Simulation summary

According to RPBE-D3//r²SCAN+rVV10, SiMe3(OH) adsorbed on Si(100)-(2×1), with one OH and one H on each dimer, and every OH on the same side of the row (molecular adsorbate, areal density 0.85 nm⁻²) (remark: not checked against measurements) has an adsorption energy (negative if bound) of -0.75 eV. At the RPBE-D3//r²SCAN+rVV10 level, Hf(NEtMe)4 adsorbed on amorphous HfO2 with 6.7 OH per nm² (molecular adsorbate, areal density 0.42 nm⁻²) (remark: not checked against measurements; partly dissociated, with a bond stretched by over 18%; one small patch, and a learned potential made the glass; at best metastable, as a reacted form is lower in r2SCAN+rVV10) shows an adsorption energy (negative if bound) of -1.57 eV. At the ωB97M-V//r²SCAN+rVV10 level, ZrCp(NMe2)3 adsorbed on α-cristobalite SiO2(101) with 2.4 OSiMe3 and 2.4 OH per nm² (molecular adsorbate, areal density 0.61 nm⁻²) (remark: not checked against measurements; distant slab atoms move, so it may depend on the cell's size; one of several forms of this termination) shows an adsorption energy (negative if bound) of -0.90 eV. According to RPBE-D3//r²SCAN+rVV10, HF on clean amorphous Al2O3 (molecular adsorbate, areal density 0.90 nm⁻²) (remark: not checked against measurements; one small patch, and a learned potential made the glass; at best metastable, as a reacted form is lower in r2SCAN+rVV10) has an adsorption energy (negative if bound) of -0.79 eV. At the ωB97M-V//r²SCAN+rVV10 level, CH4 adsorption on Ge(100)-2×1 with a single H on each atom of every dimer (molecular adsorbate, areal density 0.78 nm⁻²) (remark: not checked against measurements) shows an adsorption energy (negative if bound) of -0.17 eV. At the optB88-vdW//rev-vdW-DF2 level, MoO2I2 on the (110) surface of molybdenum precovered with 8.9 carbon atoms per nm² (1.12 nm² of surface per periodic cell) (remark: the same calculation in rev-vdW-DF2 missed its lab check on clean surfaces; the surface itself rearranges; the layer rearranges into a higher form than its reference, and a lower one may exist; it may split as it lands; the layer has a lower arrangement that the search missed; may include a further rebuilding of the surface) shows an adsorption energy E_ads (negative = bound) of -6.73 eV.